Simulation summary

amorphous phase of InGaZnO4 (270 K/ps quench), O atom (neighbours Ga at 1.86 Å (which has 4 O), In at 2.15 Å (6 O), In at 2.35 Å (6 O), In at 2.45 Å (6 O)), defect-free, melt-quenched sample 1, broadened by 1 eV, energy scale aligned to the experimental peak of ZnO by LAK with a full core hole on r2SCAN geometries (remark: such values missed their lab check; a learned potential made the glass) → X-ray absorption peak energy Ep (O K edge, 5th of 5 peaks) 546.7 eV